Computed values

NbW3Se5Te3 (P3m1), neutral Li interstitial, 36-atom cell
functional: r²SCAN+rVV10
N(E) within ~0.4 eV of EF: 0.312 states/eV per atom